With DFT (r2SCAN), we obtain for TaHfSi₂C₄ (space group P3m1) a N(E) within ~0.2 eV of E_F of 0.253 states/eV per atom.

Calculations on Al₃NiCoRu (space group P4mm) (biaxial ε_∥ = +1%, (110) plane) with hybrid DFT (HSE06) yield a N(E) within ~0.2 eV of E_F of 0.200 states/eV per atom, an E_strain of 3.121 meV per atom and a direction-averaged in-plane stress σ_ip (positive for tension) of 4.027 GPa.

Calculations on ZrCu2Zn (space group Fm-3m) with mBEEF yield a N(E) within ~0.2 eV of E_F of 0.329 states/eV per atom and an average electron speed at the Fermi level of 5.881 10⁵ m/s.

Calculations on CuSrBaAs₂ (space group Cmc2₁) ([001]–[010] shear strain: +4.5%) with hybrid DFT (HSE06) (remark: doubtful: this method may have relaxed the cell to another structure than the given one) yield a N(E) within ~0.2 eV of E_F of 0.503 states/eV per atom, an E_strain of 3.013 meV per atom and a shear stress of 0.722 GPa.

Calculations on Sn₂CdAs₂ (space group R3̄m) ([112̄0]–[11̄00] shear strain: +1.5%) with TM yield a N(E) within ~0.2 eV of E_F of 0.291 states/eV per atom.

Calculations on Al₄AgNi₂Rh (space group P4/mmm) with SCAN yield a N(E) within ~0.2 eV of E_F of 0.421 states/eV per atom.

With LAK, we obtain for TiTaN (space group P3̄m1) a N(E) within ~0.2 eV of E_F of 0.336 states/eV per atom.

With HISS+SOC, we obtain for γ′-AlPt₃ ((110) biaxial strain, ε_∥ = +1.6%, ε_⊥ = 0) a N(E) within ~0.2 eV of E_F of 0.485 states/eV per atom, an average electron speed at the Fermi level of 4.236 10⁵ m/s, an E_strain of 12.79 meV per atom and a direction-averaged in-plane stress σ_ip (positive for tension) of 8.611 GPa.

With HSE12s, we obtain for CrMoN (space group P4/nmm) a N(E) within ~0.2 eV of E_F of 0.340 states/eV per atom, a G_VRH of 171.1 GPa, a Young's modulus E in the Hill approximation of 442.1 GPa, an elastic stiffness c11 of 666.5 GPa, an elastic stiffness c12 of 313.7 GPa and an elastic stiffness c13 of 157.2 GPa.

Calculations on Ga₂PdLaSi (space group Imm2) with optB88-vdW yield a N(E) within ~0.2 eV of E_F of 0.265 states/eV per atom.

Calculations on Ag₄AlTa (space group F4̄3m) with HISS yield a N(E) within ~0.2 eV of E_F of 0.909 states/eV per atom.

With DFT-PBEsol, we obtain for VHfCS (space group P6̄m2) (keeping the HfNbCS lattice) a N(E) within ~0.2 eV of E_F of 0.524 states/eV per atom.